formula, symmetry, case, theory, remark, result
cobalt monosilicide, #198, "freestanding 1.75 nm (100) film, 32 atomic layers, both faces Co/Si-terminated and cut 0.87 Å above the next Co/Si layer, with 5.2 F atoms/nm² adsorbed in an ordered layer on the top face, 300 K, current along the less conductive in-plane <100> axis", PBEsol + non-self-consistent spin-orbit coupling on rescaled r²SCAN geometries, not checked against measurements; functionals differ widely on its moments, ballistic conductance per unit width at E − EF = -0.2 eV 4.96 G₀/nm; ballistic conductance per unit width at E − EF = -0.1 eV 4.08 G₀/nm; ballistic conductance per unit width at E − EF = +0.1 eV 3.92 G₀/nm; ballistic conductance per unit width at E − EF = +0.2 eV 3.57 G₀/nm
titanium trialuminide, #139, "freestanding 1.13 nm (101) film, D022 structure, 13 atomic layers, both faces Al-terminated and cut 0.87 Å above the next Al layer, 300 K, current along [010]", PBEsol on rescaled r²SCAN geometries, not checked against measurements, ballistic conductance per unit width at E − EF = -0.2 eV 7.22 G₀/nm; ballistic conductance per unit width at E − EF = -0.1 eV 7.10 G₀/nm; ballistic conductance per unit width at E − EF = +0.1 eV 5.11 G₀/nm; ballistic conductance per unit width at E − EF = +0.2 eV 4.74 G₀/nm
NbAs, I41md, "free-standing 1.13 nm thick (112) film, 10 atomic layers, unlike faces with the top one Nb-terminated, with 3.2 F atoms/nm² adsorbed in an ordered layer on the top face, 300 K, current along [1-10]", PBEsol on rescaled r²SCAN geometries, not checked against measurements; functionals differ widely on its moments, "width-normalized ballistic conductance 3.08 G₀/nm; area-normalized ballistic conductance 0.213 ×10¹⁵ S/m²; ballistic conductance per area normalized to the bulk value 3.46; bulk-normalized conductivity (CRTA, same τ as bulk) 1.35; ballistic conductance normalized to the clean-film value in the same crystallographic direction 0.866"
cobalt disilicide, #225, "freestanding 1.24 nm (100) film, 9 atomic layers, both faces Si-terminated, with 7.1 O atoms/nm² adsorbed in an ordered layer on the top face, 300 K, current along [001]", RPBE on rescaled r²SCAN geometries, not checked against measurements, "width-normalized ballistic conductance 8.80 G₀/nm; area-normalized ballistic conductance 0.543 ×10¹⁵ S/m²; ballistic conductance per area normalized to the bulk value 0.690; bulk-normalized conductivity (CRTA, same τ as bulk) 0.462; relative contribution of the majority spin channel to the total ballistic conductance 52 %; ballistic conductance normalized to the clean-film value in the same crystallographic direction 0.588"
nickel monosilicide, #62, "freestanding 0.67 nm (010) film, 4 atomic layers, with 3.5 Cl atoms/nm² adsorbed in an ordered layer on the top face, 300 K, current along [100]", RPBE on rescaled r²SCAN geometries, not checked against measurements, ballistic conductance per unit width at E − EF = -0.2 eV 3.78 G₀/nm; ballistic conductance per unit width at E − EF = -0.1 eV 3.95 G₀/nm; ballistic conductance per unit width at E − EF = +0.1 eV 4.73 G₀/nm; ballistic conductance per unit width at E − EF = +0.2 eV 5.00 G₀/nm
PtAl, #198, "freestanding 4.88 nm (100) film, 40 atomic layers, both faces Al/Pt-terminated and cut 0.92 Å above the next Al/Pt layer, 300 K, current along the less conductive in-plane <100> axis", RPBE on rescaled r²SCAN geometries, not checked against measurements, ballistic conductance per unit width at E − EF = -0.2 eV 21.5 G₀/nm; ballistic conductance per unit width at E − EF = -0.1 eV 15.7 G₀/nm; ballistic conductance per unit width at E − EF = +0.1 eV 10.5 G₀/nm; ballistic conductance per unit width at E − EF = +0.2 eV 10.6 G₀/nm
Al3Hf, I4/mmm, "free-standing 2.35 nm thick (112) film, D022 structure, 10 atomic layers, 300 K, current along [11-1]", PBEsol on rescaled r²SCAN geometries, not checked against measurements, "width-normalized ballistic conductance 10.3 G₀/nm; area-normalized ballistic conductance 0.340 ×10¹⁵ S/m²; ballistic conductance per area normalized to the bulk value 0.701; bulk-normalized conductivity (CRTA, same τ as bulk) 0.419"
iridium, #225, "freestanding 5.01 nm (100) film, 26 atomic layers, 300 K, current along [011]", DFT (r2SCAN), not checked against measurements, "width-normalized ballistic conductance 107 G₀/nm; area-normalized ballistic conductance 1.66 ×10¹⁵ S/m²; ballistic conductance per area normalized to the bulk value 0.826; bulk-normalized conductivity (CRTA, same τ as bulk) 0.717"